crystal, symmetry, method, result
Pd3Se2, #63, r2SCAN, ⟨q_Bader⟩(Pd) 0.14 e; ⟨q_Bader⟩(Se) -0.21 e
BaTm2ZnO5, #62, r2SCAN, ⟨q_Bader⟩(Ba) 1.54 e; ⟨q_Bader⟩(Tm) 2.16 e; ⟨q_Bader⟩(Zn) 1.24 e; ⟨q_Bader⟩(O) -1.42 e
TaNb3In2C2, #156, r2SCAN, ⟨q_Bader⟩(Ta) 1.29 e; ⟨q_Bader⟩(Nb) 1.21 e; ⟨q_Bader⟩(In) -0.53 e; ⟨q_Bader⟩(C) -1.93 e
CaLa6Zn5, #65, r2SCAN, ⟨q_Bader⟩(Ca) 1.02 e; ⟨q_Bader⟩(La) 0.96 e; ⟨q_Bader⟩(Zn) -1.35 e
CdSnO3, #62, r2SCAN, ⟨q_Bader⟩(Cd) 1.33 e; ⟨q_Bader⟩(Sn) 2.59 e; ⟨q_Bader⟩(O) -1.30 e
ScInO3, Pnma, r2SCAN, ⟨q_Bader⟩(Sc) 2.09 e; ⟨q_Bader⟩(In) 1.96 e; ⟨q_Bader⟩(O) -1.35 e
LaYZn2Ge2, #194, r2SCAN, ⟨q_Bader⟩(La) 1.42 e; ⟨q_Bader⟩(Y) 1.70 e; ⟨q_Bader⟩(Zn) -0.30 e; ⟨q_Bader⟩(Ge) -1.26 e
KLiHgBr4, #11, r2SCAN+rVV10, ⟨q_Bader⟩(K) 0.87 e; ⟨q_Bader⟩(Li) 0.89 e; ⟨q_Bader⟩(Hg) 0.71 e; ⟨q_Bader⟩(Br) -0.62 e
Y6C2Te3Se, C2/m, r2SCAN, ⟨q_Bader⟩(Y) 1.74 e; ⟨q_Bader⟩(C) -2.40 e; ⟨q_Bader⟩(Te) -1.38 e; ⟨q_Bader⟩(Se) -1.52 e
RbYCuBr5, C2/c, r2SCAN+rVV10, ⟨q_Bader⟩(Rb) 0.86 e; ⟨q_Bader⟩(Y) 2.08 e; ⟨q_Bader⟩(Cu) 0.57 e; ⟨q_Bader⟩(Br) -0.70 e
Ca2Ag4In3, #64, r2SCAN, ⟨q_Bader⟩(Ca) 1.39 e; ⟨q_Bader⟩(Ag) -0.64 e; ⟨q_Bader⟩(In) -0.07 e
α-Fe2O(PO4), -, r2SCAN+U, ⟨q_Bader⟩(Fe) 1.75 e; ⟨q_Bader⟩(P) 3.90 e; ⟨q_Bader⟩(O) -1.48 e